At the PBE+D3(BJ) level, orthorhombic SnMo3S8 (Imm2) shows a density of 4.953 g/cm³, a mean distance to the nearest neighbour of 2.425 Å, a lattice constant a of 3.227 Å, a lattice constant b of 23.79 Å, a lattice constant c of 5.792 Å and a mean distance from the Sn site to its 6 nearest neighbours of 2.553 Å. At the PET-OMat-S (machine-learned potential) level, orthorhombic TiMoN (F222) shows an energy relative to the Imma order of 0.299 meV/atom. According to PBE0@PBE, orthorhombic BaSnHf2O6 (Amm2) has a calculated smallest direct gap of 5.249 eV. According to PBE+U, rhombohedral Ba3YNiO6 (R-3c) has a volume of 16 Å³ per atom. At the vdW-DF-cx level, orthorhombic Pb2TiRuO6 (Pmm2) shows a largest spin moment on one atom of 0.430 μB. According to Stillinger-Weber (force field), trigonal Zn2SSe (P3m1) (+1.5% uniaxial strain along [11-20], other dimensions held) has a lowest optical phonon at the zone centre (negative if imaginary) of 97.72 cm⁻¹. At the LDA level, hexagonal WMoSe4 (P-6m2) (-1.2% biaxial strain in the (0001) plane) shows a volume of 19 Å³ per atom. According to MACE-MPA-0 (machine-learned potential), orthorhombic GeSc2SeTe3 (Imm2) (+4.5% biaxial strain in the (100) plane) has an energy relative to the unstrained cell of 26.68 meV/atom and a mean in-plane stress, positive in tension of 2.953 GPa. At the PBE level, cubic TiGe (F-43m) (remark: doubtful: the cell is unstable against strain in DFT) shows an elastic constant C11 of 51.96 GPa, an elastic constant C12 of 64.94 GPa and an elastic constant C44 of -11.57 GPa. According to PBEsol, orthorhombic Ca3CdO4 (Cmmm) (-1.5% uniaxial strain along [100]) has a lowest optical phonon at the zone centre (negative if imaginary) of 114.7 cm⁻¹, a mean electronic relative permittivity of 4.288 and a long-wavelength refractive index (mean over directions) of 2.071. According to PBE, rhombohedral B2NP (R3m) (+2% biaxial strain in the (0001) plane, other dimensions held) has an energy relative to the unstrained cell of 10.90 meV/atom and a mean in-plane stress, positive in tension of 9.597 GPa. According to PET-OMat-S (machine-learned potential), orthorhombic Ti3Co2NiSi3 (Amm2) (+3% uniaxial strain along [100]) has an energy relative to the unstrained cell of 5.611 meV/atom and a uniaxial stress, positive in tension of 4.816 GPa. At the PBE level, Cr3Hf2ZrN6 (Amm2) (at 12 GPa) shows a net magnetic moment of 0.6 μB per atom. According to GW (G₀W₀@LDA), CaZn2P2 (P-3m1) has a calculated smallest direct gap of 1.841 eV. At the PET-OMat-S (machine-learned potential) level, monoclinic RuNiGeSi (P21) (-0.5% uniaxial strain along [010]) shows a volume of 13 Å³ per atom. According to TPSS, orthorhombic PdSn4 (Ccce) (on the lattice of AuSn4) has a density of states within about 0.2 eV of the Fermi level of 0.407 states/eV per atom.